Simulation summary

PBEsol+D3 gives monoclinic AlGa₄InS₃Te₃ [Cm] (remark: doubtful) a hole mass (harmonic mean over directions) of 0.313 m_e.
BEEF-vdW gives LaYSi2O7 [C2] (remark: doubtful) a hole mass (harmonic mean over directions) of 2.550 m_e.
LDA predicts that Sc4TeSe3Cl4 [Fmm2] (remark: doubtful) has a hole mass (harmonic mean over directions) of 0.457 m_e.
r2SCAN+D3(BJ) predicts that trigonal PbSeTeZn [P3m1] has a hole mass (harmonic mean over directions) of 0.389 m_e.
HLE17 gives AlB2PAs2 [Imm2] a hole mass (harmonic mean over directions) of 0.286 m_e.
PBEsol predicts that Ba3Hf2O7 [I4/mmm] (remark: doubtful) has a hole mass (harmonic mean over directions) of 1.409 m_e.
PBEsol predicts that KRb2Ag3O6 [P2/m] (remark: doubtful) has a hole mass (harmonic mean over directions) of 1.589 m_e.
r²SCAN predicts that MgAg2GeSe4 [I-4] has a hole mass (harmonic mean over directions) of 0.379 m_e, a shear modulus (Hill average) of 14.04 GPa, a Young's modulus (Hill average) of 38.63 GPa, an elastic constant C11 of 64.66 GPa and an elastic constant C12 of 45.50 GPa.
HISS+SOC predicts that monoclinic K₂RbSb₃Sn [Cm] (remark: doubtful: the gap is so narrow that the bands may be inverted) has a hole mass (harmonic mean over directions) of 0.262 m_e.
TASK gives a sheet of Zr4S7Se [Cm] (3 layers) a hole mass (harmonic mean over directions) of 0.302 m_e.
PBEsol predicts that orthorhombic Pb₄SnTe₅ [Immm] (remark: doubtful) has a hole mass (harmonic mean over directions) of 0.077 m_e.
LDA+U gives YNiF5 [C2/c] (remark: not the ground state; doubtful) a hole mass (harmonic mean over directions) of 6.668 m_e.
rev-vdW-DF2 predicts that monoclinic HfS₅SeSn₂ [Cm] has a hole mass (harmonic mean over directions) of 0.487 m_e and an energy of mixing from Hf3S5Se and Sn3S5Se in the Cm structure of 32.07 meV/atom.
rMGGAC predicts that YSbO3 [R3m] (remark: doubtful) has a hole mass (harmonic mean over directions) of 2.193 m_e.
PBEsol gives MgAlInTe4 [Ama2] a hole mass (harmonic mean over directions) of 0.307 m_e and an energy of mixing from MgAl2Te4 and MgIn2Te4 in the Ama2 structure of 4.053 meV/atom.
PBEsol gives monoclinic CsO₄Rb₃Rh [Cm] (remark: doubtful) a hole mass (harmonic mean over directions) of 4.563 m_e.